thermal ALD of TiSi2 on Si-terminated C49-TiSi2(021) (axes a < c < b) from Ti(N(CH3)2)4, then Si2Cl6, then H2, doses: 10 Pa for 2 s then 100 Pa for 10 s then 100 Pa for 10 s, with 5 s purges
functional: a mean-field microkinetic model on optB88-vdW//rev-vdW-DF2 (worse than guessing on published processes)
remark: this model missed its lab check; the model has no sink for the precursor's carbon, so any that stays limits growth; no growth of TiSi2, with solid TiN favoured; that may be false, as this functional puts deposition too far uphill
net number of Si atoms deposited per unit area per cycle at 100 °C: 0.00 atoms/nm²
net number of Ti atoms deposited per unit area per cycle at 100 °C: 0.00 atoms/nm²
net number of Si atoms deposited per unit area per cycle at 200 °C: 0.00 atoms/nm²
net number of Ti atoms deposited per unit area per cycle at 200 °C: 0.00 atoms/nm²
net number of Si atoms deposited per unit area per cycle at 300 °C: 0.00 atoms/nm²
net number of Ti atoms deposited per unit area per cycle at 300 °C: 0.00 atoms/nm²

thermal ALD of TaSi2 on Si-terminated TaSi2(10-12) from Ta(CH3)3Cl2, then Si2Cl6, then H2, doses: 10 Pa for 2 s then 100 Pa for 10 s then 100 Pa for 10 s, with 5 s purges
functional: a mean-field microkinetic model on optB88-vdW//rev-vdW-DF2 (worse than guessing on published processes)
remark: this model missed its lab check; the model has no sink for the precursor's carbon, so any that stays limits growth; saturation is unsure, as dense layers rebuild the surface; no growth of TaSi2, with solid TaC favoured; that may be false, as this functional puts deposition too far uphill
net number of Si atoms deposited per unit area per cycle at 100 °C: 0.00 atoms/nm²
net number of Ta atoms deposited per unit area per cycle at 100 °C: 0.00 atoms/nm²

thermal ALD of WSi2 on Si-terminated tetragonal WSi2(112) using WCl5, SiHCl3 and H2 in sequence, doses: 10 Pa for 2 s then 100 Pa for 10 s then 100 Pa for 10 s, with 5 s purges
functional: a mean-field microkinetic model on rev-vdW-DF2 (worse than guessing on published processes)
remark: this model missed its lab check; some by-products' volatility is assumed; saturation is unsure, as dense layers rebuild the surface; no growth of WSi2; that may be false, as this functional puts deposition too far uphill
net number of Si atoms deposited per unit area per cycle at 100 °C: 0.00 atoms/nm²
net number of W atoms deposited per unit area per cycle at 100 °C: 0.00 atoms/nm²
net number of Si atoms deposited per unit area per cycle at 200 °C: 0.00 atoms/nm²
net number of W atoms deposited per unit area per cycle at 200 °C: 0.00 atoms/nm²
net number of Si atoms deposited per unit area per cycle at 300 °C: -0.017 atoms/nm²
net number of W atoms deposited per unit area per cycle at 300 °C: -0.0075 atoms/nm²